Computed values

r²SCAN predicts that Ta6Mo5Au [Immm] has a permittivity at 633 nm (ε1) of -0.74 and a permittivity at 633 nm (ε2) of 31.

r²SCAN predicts that the magnesium silicide MgSi [P21/m, monoclinic] has a permittivity at 633 nm (ε1) of 14 and a permittivity at 633 nm (ε2) of 21.

r²SCAN predicts that the La-Cu-Al compound LaCu2Al [R-3m, rhombohedral] has a permittivity at 633 nm (ε1) of -8.4 and a permittivity at 633 nm (ε2) of 11.

r²SCAN predicts that the Hf-Cu-Al compound HfCuAl [Imm2, orthorhombic] has a permittivity at 633 nm (ε1) of -0.21 and a permittivity at 633 nm (ε2) of 15.

r2SCAN+rVV10 gives the Mg-Bi compound Mg7Bi5 [C2/m, monoclinic] a permittivity at 633 nm (ε1) of 16 and a permittivity at 633 nm (ε2) of 8.4.

r²SCAN predicts that Ho2Cu2In [P4/mbm] has a permittivity at 633 nm (ε1) of -2.0 and a permittivity at 633 nm (ε2) of 16.

r²SCAN gives Cu5Au6In [P2/m] a permittivity at 633 nm (ε1) of -11 and a permittivity at 633 nm (ε2) of 5.2.

r²SCAN predicts that Zr4GeSb [P4/mcc, tetragonal] has a permittivity at 633 nm (ε1) of 2.1 and a permittivity at 633 nm (ε2) of 20.